Calculated properties

When Mo (bcc) sigma-5 (210)[001] symmetric tilt boundary containing Zr (substituting for Mo 2.3 Å from the boundary plane, one solute atom per 0.89 nm²) is calculated with r²SCAN (remark: this method missed its lab check), the segregation energy from a substitutional site in bulk Mo (negative if bound) is -0.11 eV.